First-principles data

Crystal & Case & Functional & Remark & Hf-F separation at the saddle point (bond formed in the reaction) [Å] & O-H distance at the transition state (a bond that the reaction forms, shorter of two) [Å] & O-H distance at the transition state (a bond that the reaction forms, longer of two) [Å] & r(F-H) at the TS, bond broken [Å] & r(O-H) at the TS, bond broken [Å] & Lower bound on the barrier's imaginary frequency along the reaction coordinate at the transition state [cm-1] \\
\hline
chlorinated monoclinic HfO$_{2}$($\bar{1}$11) (2.3 terminal + 6.9 bridging Cl nm⁻²) & etch step *HfCl3 + *O + HF(g) + H2O(g) → *HfCl3-F + *O-H + H2O(g) (HF splitting its H-F bond over HfCl3 and O, with H2O as the proton's relay), surface area of 1.31 nm² per cell & r2SCAN+rVV10 & includes the strain of a crowded layer; the saddle covers only a later part of the step & 2.00 & 0.98 & 1.19 & 1.73 & 1.28 & 507 \\